Calculated properties

According to GGA-PBE, AgAu in R-3m, no. 166 has a density of states within about 0.2 eV of the Fermi level of 0.277 states/eV per atom and a mean Fermi velocity of 12.90 10⁵ m/s.
According to PBE+D3(BJ), an isolated sheet of CuSnO₂ in P4mm, no. 99 (1 ML) (remark: doubtful) has a density of states within about 0.2 eV of the Fermi level of 0.253 states/eV per atom.
According to GGA-PBEsol, a film with its surfaces parallel to the (110) planes of vanadium metal (approximately 11 Å thick, with Mn on the outermost V sites) has a density of states within about 0.2 eV of the Fermi level of 0.941 states/eV per atom.
According to GGA-PBEsol, the CuRbBr₃(010) surface in Pbcn, no. 60 (slab thickness = 18.3 Å) (remark: not the ground state; doubtful) has a density of states within about 0.2 eV of the Fermi level of 0.396 states/eV per atom.
According to DFT-LDA, the NiCoGe₂(010) surface in Pmc2₁, no. 26 (slab thickness = 5.9 Å) has a density of states within about 0.2 eV of the Fermi level of 0.477 states/eV per atom.
At the GGA-PBE level, Pd2SnGe in Pmn21 shows a density of states within about 0.2 eV of the Fermi level of 0.234 states/eV per atom.
At the GGA-PBE level, Al₃GaN₃P in P3m1, no. 156 shows a density of states within about 0.2 eV of the Fermi level of 0.062 states/eV per atom, a shear modulus (Hill average) of 79.01 GPa, a Young's modulus (Hill average) of 200.3 GPa, an elastic constant C11 of 255.6 GPa, an elastic constant C12 of 87.38 GPa and an elastic constant C13 of 85.43 GPa.
At the GGA-PBE level, a film with its surfaces parallel to the (110) planes of CuPtHf₂ (approximately 9 Å thick, with Mn on the outermost Cu sites) shows a density of states within about 0.2 eV of the Fermi level of 0.827 states/eV per atom.
At the rev-vdW-DF2 level, Sn₂TiSe₆ in R-3, no. 148 shows a density of states within about 0.2 eV of the Fermi level of 0.455 states/eV per atom.
According to r²SCAN, a film with its surfaces parallel to the (10-10) planes of titanium (approximately 13 Å thick, with Al on the outermost Ti sites) has a density of states within about 0.2 eV of the Fermi level of 0.856 states/eV per atom.
At the GGA-PBE level, ZrTi2N3 in P-3m1 shows a density of states within about 0.2 eV of the Fermi level of 0.374 states/eV per atom.
According to GGA-PBE, a film with its surfaces parallel to the (11-20) planes of CdAu (approximately 8 Å thick, with In on the outermost Cd sites) (remark: doubtful) has a density of states within about 0.2 eV of the Fermi level of 0.314 states/eV per atom.
According to r2SCAN+rVV10, the ordered NiGe₀.₅Si₀.₅(100) surface in P2₁, no. 4 (slab thickness = 4.7 Å) has a density of states within about 0.2 eV of the Fermi level of 0.383 states/eV per atom.
At the r²SCAN level, NaPb3 in Pm-3m shows a density of states within about 0.2 eV of the Fermi level of 0.487 states/eV per atom.
At the GGA-PBE level, the (100) surface of NbPSe in Immm (5.1 Å film) shows a density of states within about 0.2 eV of the Fermi level of 0.681 states/eV per atom.
At the GGA-PBEsol level, the ordered Zr₀.₅Ti₀.₅Si(100) surface in Pmn2₁, no. 31 (slab thickness = 5.6 Å) shows a density of states within about 0.2 eV of the Fermi level of 0.543 states/eV per atom.
At the DFT-LDA level, a film with its surfaces parallel to the (110) planes of ordered Hg₀.₅Mg₀.₅S (thickness ≈ 11 Å, indexed as {100} in the underlying cubic cell, Pb substituted for the outermost Hg) shows a density of states within about 0.2 eV of the Fermi level of 0.104 states/eV per atom.
According to GGA-PBEsol, NbZrTa₂HfC₅ in Imm2, no. 44 has a density of states within about 0.2 eV of the Fermi level of 0.317 states/eV per atom.
At the GGA-PBEsol level, a (001) film of FeCo2 (about 8 Å thick ({0001} on the underlying hexagonal axes)) shows a density of states within about 0.2 eV of the Fermi level of 1.031 states/eV per atom, a spin polarisation near the Fermi level of -57.77 % and a largest spin moment on one atom of 2.688 μB.
According to r²SCAN, a film with its surfaces parallel to the (100) planes of BiMgK (thickness: approx. 7 Å, indexing: ordered cell, substitution: Hg for outermost K) has a density of states within about 0.2 eV of the Fermi level of 0.640 states/eV per atom.
According to GGA-PBE, the Sn₂CuAg₃(010) surface in Immm, no. 71 (slab thickness = 4.2 Å) (remark: doubtful) has a density of states within about 0.2 eV of the Fermi level of 0.312 states/eV per atom.
According to r²SCAN, the (0001) surface of Hf3Sb in P63/mmc (10.3 Å film) has a density of states within about 0.2 eV of the Fermi level of 0.709 states/eV per atom.
According to PBE+D3(BJ), VHfS4 in P2/m has a density of states within about 0.2 eV of the Fermi level of 0.460 states/eV per atom, a spin polarisation near the Fermi level of 87.12 % and a largest spin moment on one atom of 1.020 μB.
At the WC level, a film with its surfaces parallel to the (110) planes of Al₂RhRu (approximately 10 Å thick, with Si on the outermost Al sites) shows a density of states within about 0.2 eV of the Fermi level of 0.451 states/eV per atom.